First-principles data

RPBE ΔSCF on r2SCAN+rVV10 geometries gives a surface Cu atom (bonded to 8 Cu, and to Cl and Hf of the adsorbate; 0.1 Å above the adsorbate-free surface's top heavy atom; one of 4 alike) beside intact adsorbed HfCl4 on clean (100) surface of copper (0.99 nm⁻² coverage) (remark: its lab check passed, but had no case like this) a Cu 2p3/2 core-level binding energy (CLBE, Fermi-level reference, aligned to one measured peak) of 932.50 eV and a Cu 2p3/2 binding energy shift relative to the substrate peak of -0.31 eV.